DFT results

Crystal  Space group  Case  Theory  Remark  Result
trigonal Mg4Rh2Ag3  #164  (0001) surface, 8.4 Å film  r2SCAN meta-GGA  -  work function Φ 4.12 eV
triclinic Li2SiGe3As6  #1  -  r2SCAN meta-GGA  -  density 4.340 g/cc; avg. NN distance r_NN 2.387 angstrom; a 6.911 angstrom; unit-cell edge length b 6.921 angstrom; cell parameter along the c axis 7.010 angstrom; average distance from Ge to its 4 nearest neighbors 2.450 angstrom
Y2Rh3PdGa4  C222  Zr substituting for Y, 1 in 6  DFT (PBEsol)  -  substitutional energy 1.14 eV
ZnRu7Si8  Fd-3m  far pair  WC  -  D(E) averaged from about 0.4 eV below to about 0.4 eV above E_F 0.252 states/eV per atom
tetragonal Zr2Sn  #139  (101) surface, 13.8 Å film  r2SCAN meta-GGA  -  D(E) averaged from about 0.2 eV below to about 0.2 eV above E_F 0.718 states/eV per atom
tetragonal NpCl4  #141  (110) surface, 14.5 Å film  DFT (PBEsol)  -  avg. NN distance r_NN 2.583 angstrom; geometric slab thickness excluding atomic radii 14.59 angstrom; closest atom–atom distance 2.451 angstrom
Sc4In2O  I4/mmm  -  r2SCAN meta-GGA  -  D(E) averaged from about 0.4 eV below to about 0.4 eV above E_F 0.546 states/eV per atom
monoclinic K2CO3  #14  neutral carbon vacancy, 24-atom cell  r2SCAN meta-GGA  -  mean outward relaxation of the nearest neighbours around the defect -0.393 angstrom; largest atomic shift in the host crystal 1.232 angstrom
monoclinic Cd2HgC3N6  #12  -  HSE06 hybrid DFT  -  density 5.517 g/cc; avg. NN distance r_NN 1.521 angstrom; a 6.255 angstrom; unit-cell edge length b 10.84 angstrom; cell parameter along the c axis 5.274 angstrom; β angle of the conventional unit cell 113.3 °
Al8PAs7  R3  Si substituting for P, 1 in 4  r2SCAN meta-GGA  -  a 9.827 angstrom; cell parameter along the c axis 12.00 angstrom; atomic volume change ΔΩ/Ω_0 0.182 %
monoclinic Ge5Si2C  #6  neutral carbon vacancy, 32-atom cell, from the pure elements  PET-MAD-S 1.6 (machine-learned potential)  -  ΔE_f -0.26 eV
monoclinic Ba2SrWO6  #12  (010) surface, 9.0 Å film  HSE06 hybrid DFT  -  electron affinity χ 2.42 eV
orthorhombic Sc5Ga2Si  #69  niobium replacing scandium (11-fold site), 1 in 20  r2SCAN meta-GGA  -  substitutional energy 0.84 eV
trigonal SbSeCl  #156  free-standing 2D crystal, 2 layers  TASK  doubtful  valence band maximum below the vacuum level 5.04 eV
tetragonal ScV2  #139  -  SevenNet-l3i5 (machine-learned potential)  -  volume 16.5 A^3/atom
tetragonal BeCu2I4  #121  zinc replacing copper, 1 in 10  r2SCAN meta-GGA  -  net spin magnetization integrated over the cell 1 μB; largest local spin magnetic moment μ_spin 0.411 μB